Simulation summary

At the PBEsol on HSE06 geometries level, the C–Si complex (C_i–Si_C) in 4H-SiC in #186 (4H polytype, charge +1, spin 1/2, on the quasi-cubic site of C, about Cs symmetry, nucleus: Si with 4 C at 1.85 to 1.88 Å, 2.76 Å from the atom with the most spin, mean of 2 alike) (remark: this charge is never the stable one) shows a site spin magnetisation (Voronoi-cell integration) of 0.039 electrons.
According to PBEsol on HSE06 geometries, the Li–vacancy complex (Li_i–Vac_Si) in Si (charge +1, spin 1, about C3v symmetry, nucleus: Si with 4 Si at 2.35 to 2.36 Å, 5.78 Å from the atom with the most spin, mean of 6 alike) has a site spin magnetisation (Voronoi-cell integration) of 0.016 electrons.